Calculated properties

Q: What does r2SCAN meta-GGA give for an O atom (bonded to 1 In, 1 Ga and 1 Zn; to 1 In, 1 Ga and 2 Zn without the defect; 2.57 Å from the defect) at an O vacancy (charge +2; the missing O was bonded to 1 In, 1 Ga and 1 Zn; nearest metals In at 2.1 Å, Zn at 2.2 Å, Ga at 2.4 Å, Zn at 2.9 Å and Zn at 3.0 Å) in amorphous InGaZnO4 (remark: such values missed their lab check; a learned potential made the glass)?
A: The quadrupole coupling C_Q of ¹⁷O is 2.26 MHz and the field-gradient asymmetry η is 0.68.

Q: What does LAK on r²SCAN geometries give for an O atom (bonded to 3 In and 1 Zn at 2.15 to 2.34 Å) in amorphous In-Ga-Zn oxide (In:Ga:Zn = 5:1:6) (defect-free, quenched sample 1) (remark: such values missed their lab check; a learned potential made the glass)?
A: The quadrupole coupling C_Q of ¹⁷O is -2.04 MHz.

Q: What does r2SCAN meta-GGA give for an O atom (bonded to 4 In; 3.84 Å from the defect) at an O vacancy holding two H (charge +2; as one H on metal and a hydroxyl; the missing O was bonded to 3 In; nearest metals In at 1.8 Å, In at 2.2 Å, In at 2.3 Å, In at 3.7 Å and In at 3.7 Å) in amorphous In-Ga oxide (In:Ga = 3:1) (remark: such values missed their lab check; a learned potential made the glass)?
A: The quadrupole coupling C_Q of ¹⁷O is 3.91 MHz and the field-gradient asymmetry η is 0.48.

Q: What does r2SCAN meta-GGA give for an O atom (bonded to 3 In and 1 Zn; 3.35 Å from the defect) at an O vacancy (charge +2; the missing O was bonded to 3 In and 1 Zn; nearest metals Zn at 2.1 Å, In at 2.2 Å, In at 2.5 Å, In at 2.7 Å and Zn at 3.4 Å) in amorphous indium zinc oxide with an atomic In:Zn ratio of 1:1 (remark: such values missed their lab check; a learned potential made the glass)?
A: The quadrupole coupling C_Q of ¹⁷O is -4.72 MHz and the field-gradient asymmetry η is 0.39.

Task: estimate the LAK on r²SCAN geometries result for an O atom (bonded to 3 In and 1 Zn; to 2 In and 1 Zn without the defect; 3.31 Å from the defect) at interstitial H (charge +1; as a hydroxyl; nearest metals Zn at 2.2 Å, Ga at 2.5 Å, In at 2.6 Å, In at 2.9 Å and In at 2.9 Å) in a-In–Ga–Zn–O with cation ratio In:Ga:Zn = 3:1:2 (remark: such values missed their lab check; a learned potential made the glass).
Answer: quadrupole coupling C_Q of ¹⁷O 1.49 MHz

Q: What does r2SCAN meta-GGA give for an O atom (bonded to 1 Ga and 2 Zn; 2.51 Å from the defect) at interstitial H (charge -1; as H on metal; nearest metals Zn at 1.6 Å, Zn at 1.8 Å, Zn at 2.6 Å, Ga at 2.9 Å and Zn at 3.2 Å) in amorphous gallium zinc oxide with an atomic Ga:Zn ratio of 1:5 (remark: such values missed their lab check; a learned potential made the glass; usually not the lowest form at this charge)?
A: The quadrupole coupling C_Q of ¹⁷O is 4.54 MHz and the field-gradient asymmetry η is 0.71.

Q: What does HSE06 on r²SCAN geometries give for an O atom (bonded to 3 In and 1 Ga; 3.44 Å from the defect) at interstitial H (charge +1; as a hydroxyl; nearest metals In at 2.6 Å, In at 2.6 Å, In at 2.7 Å, Ga at 2.8 Å and In at 3.0 Å) in amorphous In-Ga-Zn oxide (In:Ga:Zn = 4:2:3) (remark: such values missed their lab check; a learned potential made the glass)?
A: The quadrupole coupling C_Q of ¹⁷O is 2.38 MHz.

Task: estimate the HSE06 on r²SCAN geometries result for an O atom (bonded to 2 In and 2 Zn; 2.62 Å from the defect) at an O vacancy holding one H (charge +1; as H on metal; the missing O was bonded to 1 In, 1 Ga and 2 Zn; nearest metals In at 1.9 Å, Zn at 2.0 Å, Zn at 2.1 Å, Ga at 2.2 Å and Ga at 3.6 Å) in a-In–Ga–Zn–O with cation ratio In:Ga:Zn = 2:1:1 (remark: such values missed their lab check; a learned potential made the glass).
Answer: quadrupole coupling C_Q of ¹⁷O -2.60 MHz

Q: What does LAK on r²SCAN geometries give for an O atom (bonded to 1 Ga and 3 Zn at 1.86 to 2.14 Å) in a-In–Ga–Zn–O with cation ratio In:Ga:Zn = 1:3:6 (defect-free, melt-quenched sample 1) (remark: such values missed their lab check; a learned potential made the glass)?
A: The quadrupole coupling C_Q of ¹⁷O is 2.33 MHz.

Task: estimate the r2SCAN meta-GGA result for an O atom (neighbours Ga at 1.89 Å (which has 4 O), In at 2.14 Å (5 O), In at 2.24 Å (5 O), In at 2.32 Å (5 O); 2.71 Å from the defect) at interstitial H (charge -1; as H on metal; nearest metals Ga at 1.7 Å, Zn at 2.0 Å, Zn at 2.4 Å, Zn at 2.8 Å and Zn at 3.2 Å) in amorphous In-Ga-Zn oxide (In:Ga:Zn = 2:1:3) (remark: such values missed their lab check; a learned potential made the glass; usually not the lowest form at this charge; the sign means little, as η is near 1).
Answer: quadrupole coupling C_Q of ¹⁷O 1.83 MHz and field-gradient asymmetry η 1